Simulation summary

NbCr2Se6 (#12), 2D sheet, 2-layer-thick film
functional: HISS
net spin moment: 0.61 μB/atom

Ca2CuF8 (#12)
functional: DFT (PBEsol)
net spin moment: 0.09 μB/atom

MnCoGe(001) surface (#62), d_slab = 7.0 Å
functional: r2SCAN meta-GGA
net spin moment: 1.60 μB/atom

beta-uranium disilicide(11-20) surface (#191), d_slab = 6.0 Å
functional: PBEsol+SOC
remark: doubtful: differences from other cells or methods may come from unequal k-meshes, smearings or other settings
net spin moment: 0.53 μB/atom

MgMn2F6(0001) surface (#148), d_slab = 15.2 Å
functional: HSE12
net spin moment: 1.11 μB/atom

HfTaMn2 (#225)
functional: DFT (PBEsol)
net spin moment: 0.11 μB/atom

LaVN2(10-10) surface (#152), d_slab = 11.2 Å
functional: DFT (PBEsol)
net spin moment: 0.17 μB/atom

CsCl-type GdAl
functional: r2SCAN meta-GGA
net spin moment: 3.59 μB/atom

copper metasilicate (CuSiO3) (#51)
functional: PBEsol+SOC
remark: not the ground state
net spin moment: 0.20 μB/atom

LiTl2TiCl6 (#164)
functional: r2SCAN meta-GGA
net spin moment: 0.10 μB/atom

TaNb3Fe4Co4Ga4 (P-43m)
functional: DFT (PBEsol)
net spin moment: 0.25 μB/atom

Zr5RuCo4 (P4/mmm)
functional: r²SCAN+rVV10
net spin moment: 0.40 μB/atom

Ba2VO4 (#69)
functional: r2SCAN meta-GGA
net spin moment: 0.14 μB/atom

VAu5 (#10)
functional: r2SCAN meta-GGA
net spin moment: 0.48 μB/atom

TiCrAl4Ga2 (P4/mmm)
functional: r2SCAN meta-GGA
net spin moment: 0.26 μB/atom

Fe13Ga3 (#38)
functional: BEEF-vdW
net spin moment: 1.91 μB/atom

pyroxene-type iron metagermanate(001) surface, d_slab = 5.0 Å
functional: r2SCAN meta-GGA
net spin moment: 0.80 μB/atom

MoCo3Ni4(100) surface (#139), d_slab = 6.9 Å
functional: HISS
net spin moment: 1.29 μB/atom

TiHf2NbO8(010) surface (#65), d_slab = 10.2 Å
functional: optB88-vdW
net spin moment: 0.02 μB/atom

sodium copper trifluoride (NaCuF3) (#62), (100) surface plane, d_slab = 5.6 Å
functional: r2SCAN meta-GGA
remark: doubtful: two programs disagree under PBEsol
net spin moment: 0.20 μB/atom

La2Mn2CGe2(010) surface (#12), d_slab = 6.1 Å
functional: HISS
net spin moment: 1.13 μB/atom

RbCrSe2 (#160)
functional: r²SCAN+rVV10
net spin moment: 0.75 μB/atom

FeZn (#123)
functional: r2SCAN meta-GGA
net spin moment: 1.23 μB/atom

PdCoO2 delafossite(11-20) surface, d_slab = 5.6 Å
functional: DFT-LDA
net spin moment: 0.19 μB/atom

Rh4Co(110) surface (#87), d_slab = 12.5 Å
functional: r²SCAN+rVV10
net spin moment: 0.92 μB/atom

Fe2Rh2Pt5 (#69)
functional: r2SCAN meta-GGA
net spin moment: 1.08 μB/atom

CoPt2Ni(11-20) surface (#166), d_slab = 6.7 Å
functional: r2SCAN meta-GGA
net spin moment: 0.95 μB/atom

MgY2Ni9 (#160)
functional: HSE06 hybrid DFT
net spin moment: 0.28 μB/atom

SrMn2F6(10-11) surface (#162), d_slab = 7.0 Å
functional: HSE06 hybrid DFT
net spin moment: 1.11 μB/atom

PdCrO4(110) surface (#109), d_slab = 6.7 Å
functional: HSE06 hybrid DFT
net spin moment: 0.11 μB/atom

Mn2ZrWO8 (Cmmm)
functional: GAM
remark: not the ground state
net spin moment: 0.67 μB/atom

MnNiS4 (C2/m), sheet, 1 layer
functional: HSE06 hybrid DFT
net spin moment: 0.50 μB/atom